rock-salt burnt lime by DFT (r2SCAN) -> max. phonon frequency 566 cm^-1, maximum ωLO(Γ) 566 cm^-1, arithmetic mean of the phonon frequencies 295 cm^-1, Debye temperature from the mean lattice vibrational frequency 566 K, largest frequency gap in the phonon band structure 0 cm^-1, zero-point energy 54.8 meV atom⁻¹ [lab value: zone-centre LO phonon 587 cm⁻¹ (NaCl type, infrared reflection analysis), Debye temperature 680 K]
Cu3Nb2O8 [No. 2] by DFT (r2SCAN) -> max. phonon frequency 885 cm^-1, maximum ωLO(Γ) 885 cm^-1, arithmetic mean of the phonon frequencies 356 cm^-1, Debye temperature from the mean lattice vibrational frequency 684 K, largest frequency gap in the phonon band structure 26 cm^-1, zero-point energy 66.3 meV atom⁻¹
TlHg5Cl11 [No. 12] by r2SCAN+rVV10 -> max. phonon frequency 358 cm^-1, maximum ωLO(Γ) 358 cm^-1, arithmetic mean of the phonon frequencies 126 cm^-1, Debye temperature from the mean lattice vibrational frequency 242 K, largest frequency gap in the phonon band structure 102 cm^-1, zero-point energy 23.5 meV atom⁻¹
Cs4CaMg3F12 [No. 166] by DFT (r2SCAN) -> max. phonon frequency 550 cm^-1, maximum ωLO(Γ) 550 cm^-1, arithmetic mean of the phonon frequencies 230 cm^-1, Debye temperature from the mean lattice vibrational frequency 442 K, largest frequency gap in the phonon band structure 14 cm^-1, zero-point energy 42.8 meV atom⁻¹
pyrochlore neodymium ruthenate by DFT (r2SCAN) (remark: may be too low, without LO-TO splitting) -> max. phonon frequency 650 cm^-1
Li2Mg2Si4O11 [No. 2] by DFT (r2SCAN) -> max. phonon frequency 1176 cm^-1, maximum ωLO(Γ) 1176 cm^-1, arithmetic mean of the phonon frequencies 492 cm^-1, Debye temperature from the mean lattice vibrational frequency 943 K, largest frequency gap in the phonon band structure 114 cm^-1, zero-point energy 91.4 meV atom⁻¹
plumbous oxide [No. 31] by r2SCAN+rVV10 -> max. phonon frequency 535 cm^-1, maximum ωLO(Γ) 535 cm^-1, arithmetic mean of the phonon frequencies 205 cm^-1, Debye temperature from the mean lattice vibrational frequency 392 K, largest frequency gap in the phonon band structure 0 cm^-1, zero-point energy 38.0 meV atom⁻¹
wurtzite MgTe [P63mc] by r2SCAN+rVV10 -> max. phonon frequency 291 cm^-1, maximum ωLO(Γ) 291 cm^-1, arithmetic mean of the phonon frequencies 160 cm^-1, Debye temperature from the mean lattice vibrational frequency 306 K, largest frequency gap in the phonon band structure 111 cm^-1, zero-point energy 29.7 meV atom⁻¹ [lab value: MgTe (phase not stated): zone-centre LO phonon 292 cm⁻¹ (300 K, Raman spectroscopy)]